Relaxed structures from a DFT study of a free-standing (110) film of 6 cation layers cut from tetragonal (P42/nmc) Hf0.5Zr0.5O2; indexed on a 3.6 × 3.6 × 5.2 Å cell, Hf and Zr in alternate planes, with 1 × (3 O replaced by 2 N) on each face per 26 Å² cell

They can include metastable forms, forms that only their symmetry keeps from distorting, and reference structures, such as a clean host or a free molecule. Many lattices were held, and may come from another functional. Learned potentials proposed many of the starting structures, and made any amorphous part.

A film (6 Hf, 4 N, 18 O and 6 Zr atoms), relaxed in r2SCAN+rVV10:
34
Lattice="5.0625 0 0 0 5.1806 0 0 0 28.9" pbc="T T F"
O 3.553 1.514 7.017
Zr 2.42 0.389 8.295
Hf 4.623 2.565 8.35
O 0.647 4.36 8.711
N 1.175 1.698 9.238
O 3.225 3.83 9.179
N 3.681 1.268 9.618
Zr 5.047 0.086 10.507
Hf 2.48 2.553 10.774
O 3.697 4.128 11.723
O 1.229 1.12 11.815
O 1.171 3.748 11.923
O 3.701 1.54 12.138
Zr 2.533 0.01 13.171
Hf 5.058 2.621 13.178
O 1.261 1.524 14.332
O 3.776 3.721 14.295
O 3.73 1.129 14.561
O 1.325 4.057 14.627
Zr 5.051 0.053 15.661
Hf 2.563 2.587 15.76
O 1.382 1.042 16.826
O 3.965 3.966 16.819
O 3.863 1.434 17.001
O 1.547 3.557 17.441
Zr 2.72 0.004 18.194
Hf 0.067 2.41 18.325
O 3.973 1.063 19.375
N 1.418 1.177 19.589
N 4.013 3.686 19.592
Hf 2.834 2.313 20.692
Zr 0.071 5.131 20.748
O 1.494 3.741 21.213
O 3.967 1.161 21.883

A film (6 Hf, 4 N, 18 O and 6 Zr atoms), relaxed in r2SCAN+rVV10:
34
Lattice="5.0625 0 0 0 5.1806 0 0 0 28.9" pbc="T T F"
O 1.354 3.919 6.989
Hf 0.281 2.876 8.319
Zr 2.468 5.069 8.253
O 4.253 1.083 8.552
O 1.655 1.6 9.17
N 3.742 3.786 9.211
N 1.238 4.159 9.605
Zr 4.904 0.176 10.41
Hf 2.464 2.923 10.762
O 3.784 1.599 11.621
O 1.236 1.304 11.704
O 3.87 4.175 11.842
O 1.401 3.884 12.252
Hf 5.056 2.575 13
Zr 2.535 0.268 13.107
O 4.257 0.961 14.09
O 1.641 1.969 14.14
O 4.225 3.612 14.542
O 1.791 4.711 14.852
Hf 2.629 2.872 15.612
Zr 5.035 5.162 15.822
O 3.684 1.482 16.664
O 1.129 3.42 16.891
O 3.735 4.064 17.039
O 0.92 0.822 17.574
Hf 4.835 2.462 18.163
Zr 2.362 4.826 18.445
O 3.575 3.448 19.387
N 3.562 0.921 19.608
N 1.056 3.544 19.651
Hf 2.423 2.34 20.737
Zr 4.711 4.708 20.759
O 1.062 0.92 21.239
O 3.551 3.511 21.911
